Calculated properties

| Compound | System | Functional | Remark | Bader charge of the reacting Ru atom at the transition state [e] | Bader charge of the reacting O atom at the transition state [e] | Bader charge of the reacting Hf atom at the transition state [e] | Bader charge of the reacting N atom at the transition state [e] |
|---|---|---|---|---|---|---|---|
| 0.25 ML O(hcp)/Ru(0001) in the (2×2) phase | reaction HfCp(NMe2)3 → Hf(C5H5)(NMe2)2* + NMe2* (HfCp(NMe2)3 = (cyclopentadienyl)tris(dimethylamido)hafnium), slab cell with a surface area of 1.01 nm² | r2SCAN+rVV10 | crowded by its periodic images | 0.27 | -1.11 | 2.32 | -1.12 |